Simulation summary

Calculations on a neutral Al-on-Mo antisite defect in TiNbMoAl5 in P4/mmm, no. 123 (supercell of 32 atoms) with HISS yield an electronic density of states near the Fermi level (within about 0.4 eV) of 0.308 states/eV per atom.
With hybrid DFT (HSE06), we obtain for a neutral Cs-site vacancy in CsNa2Bi in Pmmn, no. 59 (32-atom supercell, elemental reference states) (remark: doubtful: it includes the strain energy of another functional's geometry) an E_f of 1.89 eV.
Calculations on a (010)-oriented surface of K2HgTe2 in C2/m, no. 12 (t_film = 7.0 Å) with hybrid DFT (HSE06) yield an average nearest-neighbour interatomic distance of 2.982 angstrom, a geometric slab thickness excluding atomic radii of 3.777 angstrom and a separation of the closest pair of atoms of 2.610 angstrom.
With DFT (PBEsol), we obtain for a (100)-oriented surface of LaTaGe in P4/nmm, no. 129 (t_film = 8.1 Å) an electron work function of 3.37 eV.
With hybrid DFT (HSE06), we obtain for the (110) surface of MgAg2Zn in Fm-3m (6.8 Å film) an electronic density of states near the Fermi level (within about 0.2 eV) of 0.364 states/eV per atom.
Calculations on a (110)-oriented surface of Ba2CaSeO6 in Fm-3m, no. 225 (t_film = 11.5 Å) with MVS yield an IP of 5.18 eV.
With DFT (r2SCAN), we obtain for Hf incorporated on the Nb sublattice in TaNbMoP3 in Amm2, no. 38 (sublattice concentration 1/5) an electronic density of states near the Fermi level (within about 0.4 eV) of 0.265 states/eV per atom.
Calculations on a neutral As-on-B antisite defect (site 1 of 5) in Ga3B5N4As4 in Cm, no. 8 (supercell of 32 atoms) with hybrid DFT (HSE06) yield an electronic density of states near the Fermi level (within about 0.4 eV) of 0.062 states/eV per atom.
With DFT (r2SCAN), we obtain for YPd4Sb2 in P42/mnm, no. 136 an electronic density of states near the Fermi level (within about 0.4 eV) of 0.482 states/eV per atom.
With hybrid DFT (HSE06), we obtain for Te incorporated on the P sublattice in cadmium germanium phosphide chalcopyrite (sublattice concentration 1/16) (remark: doubtful: it includes the strain energy of another functional's geometry) a substitution energy of 1.22 eV.
Calculations on Ti6IrCo in I4/mmm, no. 139 with DFT (PBEsol) yield a C13 of 118.2 GPa, a C33 of 187.7 GPa, a C44 of 88.46 GPa, a largest local magnetic moment (spin contribution) of 0.713 μ_B, a Poisson's ratio from the Hill-averaged bulk and shear moduli of 0.310 and a polycrystalline P-wave velocity of 5.670 km s⁻¹.
Calculations on AsSb5 in Cm, no. 8 with r²SCAN+D3(BJ) yield a volume per atom of 31.6 Å3/atom.